Computed values

When the complex formed by lanthanum on the zirconium site and fluorine on the oxygen site (La$_{\mathrm{Zr}}$–F$_{\mathrm{O}}$) in monoclinic zirconia (charge +1, spin 1/2, on the O site with 3 Zr at a mean 2.09 Å, about C1 symmetry, nucleus: Zr with 7 O at 2.03 to 2.32 Å, 3.95 Å from the atom with the most spin) is calculated with PBEsol on HSE06 geometries (remark: a lower, rearranged state exists; the isotropic part is numerically unsure by about 3 MHz; the isotropic part lacks core polarization), the a$_{iso}$(⁹¹Zr) is -2.71 MHz.